r2SCAN+rVV10 run on hydroxylated monoclinic HfO2(-111) surface bearing 2.3 terminal OH and 2.3 bridging OH per nm², reaction O-H* + GaMe3 → O-GaMe2* + CH4 (first ligand exchange), periodic cell with a 1.31 nm² cross section (remark: other bonds change too) finished: H-C distance at the transition state (a bond that the reaction forms) = 1.43 Å, Ga-O distance at the transition state (a bond that the reaction forms) = 1.92 Å, O-H distance at the transition state (a bond that the reaction breaks) = 1.22 Å, Ga-C distance at the transition state (a bond that the reaction breaks) = 2.22 Å, lower bound on the transition state's imaginary frequency = 979 cm-1